DFT results

According to PET-OMat-S (machine-learned potential), tetragonal SnPbSTe in #123 has a ΔEf of -0.35 eV/atom.